{"formula": "monoclinic Sr2PdGaN", "sg": "P2_1/m", "xc": "r2SCAN", "remark": "metallic, and in good metals electrons carry most of the heat", "bulk/shear modulus ratio": 2.77, "longitudinal sound velocity v_L [km s⁻¹]": 3.67, "v_t [km s⁻¹]": 1.81, "Debye-averaged speed of sound [km s⁻¹]": 2.03, "Debye temperature [K]": 213, "κ_ph,min [W m⁻¹ K⁻¹]": 0.50}
{"formula": "tetragonal La5MgGa4", "sg": "P4/mmm", "xc": "r2SCAN", "remark": "metallic, and in good metals electrons carry most of the heat", "bulk/shear modulus ratio": 1.99, "longitudinal sound velocity v_L [km s⁻¹]": 3.71, "v_t [km s⁻¹]": 2.04, "Debye-averaged speed of sound [km s⁻¹]": 2.27, "Debye temperature [K]": 223, "κ_ph,min [W m⁻¹ K⁻¹]": 0.47}